tetragonal strontium tin oxide in I4/mcm, no. 140 was studied in HSE06, with a core hole, where its spread of O 1s binding energies across sites (HSE06) equals 0.05 eV. Ce3Th4O14 in C2/m was studied in HSE06, with a core hole, where its spread of O 1s binding energies across sites (HSE06) equals 0.05 eV.